HSE06 run on Pb2NaO6I [P2_1/c], S_O center (site 3 of 3), 1 out of 24 finished: unit-cell edge length a = 6.012 angstrom, lattice parameter b = 5.933 angstrom, c = 10.28 angstrom, ⟨d_NN⟩ at the dopant site = 2.352 angstrom, volumetric strain based on volume per atom = 3.112 %
SevenNet-0 (machine-learned potential) run on Ti2Se3 [P2_1/m], neutral V_Se center (3-fold site), 30-atom simulation cell, Se-rich chemical potentials finished: energy of formation = 2.68 eV
r2SCAN run on Ni2PdSc3 [P4/mmm] finished: cell volume per atom = 16.3 Å³/atom
LDA run on TeSe5 [C2], (100) surface, 10.5 Å film finished: E_vac − E_CBM = 5.15 eV